DFT results

InYZn (C2/m) by AM05 (remark: doubtful: it includes the strain energy of another functional's geometry) => formation energy from the elements -0.48 eV atom⁻¹
GeSSnTe (Pm) by HSE06 (remark: doubtful: it includes the strain energy of another functional's geometry) => formation energy from the elements -0.19 eV atom⁻¹
GeNb2Ru2Si (Pmc21) by OFR2 (remark: doubtful: it includes the strain energy of another functional's geometry) => formation energy from the elements -0.54 eV atom⁻¹
B2CSe (I-42d) by HSE06 => formation energy from the elements 0.03 eV atom⁻¹